First-principles data

Compound	Symmetry	Theory	Density [g/cm³]	Energy above competing phases [meV/atom]	Cohesive energy [eV/atom]	States at Fermi level [per eV per atom]
intermetallic Li2Tl	R-3m, #166	DFT (r2SCAN)	5.59	117	1.91	0.50